DFT results

Task: estimate the RPBE against the same structure result for δ-tantalum(III) nitride (space group No. 225) (compare: structure).
Answer: RPBE energy above the lower-energy polymorph in the attempt's report 351 meV atom⁻¹

Q: What does DFT (PBEsol) give for Nb5W (space group No. 65)?
A: The ωln is 14.4 meV, the London magnetic penetration depth of the defect-free crystal is 35 nm, the ξ_clean is 50 nm, the Fermi-surface variation of the superconducting energy gap Δ is 34 % and the λ⟨ω²⟩ is 292 meV².

Q: What does r²SCAN with the coupling to phonons give for YScS2 (space group No. 227)?
A: The electronic specific heat coefficient γ calculated with r2SCAN is 8.07 mJ/(mol K²).

Task: estimate the DD-RSH-CAM with spin-orbit coupling result for Sr3SbI3 (space group No. 221).
Answer: calculated VBM–CBM gap 2.3 eV

Task: estimate the r²SCAN+D4, at 0 K, by one route result for MoO3·H2O (space group No. 36).
Answer: spontaneous polarization Ps 37.3 μC/cm²

Task: estimate the r²SCAN, for the best-conducting or the mean polarisation result for SrMgSb2 (space group No. 129).
Answer: threshold energy for interband transitions to give ε″ = 1 (most conductive or averaged polarisation) 0.45 eV and Epl of the lowest plasmon mode (best-conducting or average polarization) 1.84 eV

Task: estimate the r²SCAN+rVV10 result for NaAl5Ge (space group No. 139).
Answer: largest principal plasma frequency 7.38 eV and range of the plasma energy ħω_p over all directions (highest minus lowest) 6.10 eV

Q: What does r2SCAN meta-GGA give for t-lanthanum orthoniobate?
A: The pressure coefficient of the highest zone-center phonon frequency is 2.13 cm⁻¹ per GPa, the Grüneisen parameter γ of the highest Γ-point mode is 0.31, the pressure derivative of the highest Raman-active phonon frequency is 2.13 cm⁻¹ per GPa, the lowest Grüneisen coefficient of Brillouin-zone-centre vibrations with frequencies exceeding 50 cm⁻¹ is -2.18 and the hydrostatic bulk modulus is 117 GPa.

Task: estimate the r2SCAN meta-GGA result for Pd2P3S (space group No. 2).
Answer: total magnetic moment per atom 0.0 μ_B/atom

Q: What does rev-vdW-DF2 give for Rb2NaZn3P3 (space group No. 189)?
A: The formation energy is -0.4 eV atom⁻¹.

Task: estimate the DFT (PBEsol) result for PtTl (space group P63/mmc).
Answer: phonon-limited electrical resistivity at room temperature in the lowest-resistivity direction 5.54 μΩ cm, electrical resistivity anisotropy ratio (max/min) 1.94, phonon contribution to the electrical resistivity at 77 K (Ziman formula) 1.41 μΩ cm, phonon-limited (1/ρ)(dρ/dT) at room temperature 0.343 % per K, Drude relaxation time at room temperature 19.7 fs and plasma frequency (PBEsol) 6.13 eV

Q: What does r2SCAN meta-GGA give for RbCuPdTe5 (space group No. 11)?
A: The formation energy is -0.4 eV atom⁻¹.

Q: What does r²SCAN+rVV10 give for BaAg2GeSe4 (space group No. 23)?
A: The calculated Kane energy at the minimum direct band gap is 0.04 eV.

Task: estimate the r²SCAN+rVV10 result for Ac2AsO4(N3) (space group No. 2) (remark: without LO-TO splitting).
Answer: highest-frequency Γ mode without LO–TO splitting 2173 cm⁻¹

Q: What does r2SCAN meta-GGA give for KGe2H (space group P3m1)?
A: The V/N is 22 Å^3/atom.

Task: estimate the r2SCAN meta-GGA result for ScZr3Fe8 (space group No. 160).
Answer: formation energy -0.2 eV atom⁻¹

Q: What does r²SCAN+rVV10 give for CsBeH3 (space group No. 71)?
A: The V/N is 19 Å^3/atom.

Q: What does r²SCAN+rVV10 give for CaSnI4 (space group No. 11)?
A: The total magnetic moment per atom is 0.0 μ_B/atom.

Task: estimate the rev-vdW-DF2 result for Pd2AlI2 (space group R-3m).
Answer: formation energy -0.4 eV atom⁻¹

Task: estimate the r²SCAN+rVV10 result for magnesium dibromide (space group No. 227).
Answer: V/N 26 Å^3/atom

Task: estimate the r2SCAN meta-GGA result for cubic Laves phase SrRh2.
Answer: crystallographic density Dx 8.56 g/cc, energy above the convex hull of competing phases -57 meV atom⁻¹, energy of cohesion 4.50 eV atom⁻¹ and electronic DOS g(EF) 0.78 per eV per atom
When it is measured, the density is 8.605 g/cm³ (Cu2Mg type (C15)).

Q: What does r2SCAN meta-GGA give for FeTe2 (space group Pa-3)?
A: The maximum local moment m_max is 3.18 μB, the saturation magnetization is 0.00 T, the modulus of the electron spin polarization P(EF) is 0.0 % and the magnetic energy difference ΔE = E_other − EFM (lowest-energy other order) is -66 meV per magnetic atom.

Task: estimate the r²SCAN+rVV10 result for BaRuSb3 (space group No. 107).
Answer: total magnetic moment per atom 0.0 μ_B/atom

Task: estimate the r²SCAN+rVV10 result for BaAg2SiSe4 (space group No. 23).
Answer: total magnetic moment per atom 0.0 μ_B/atom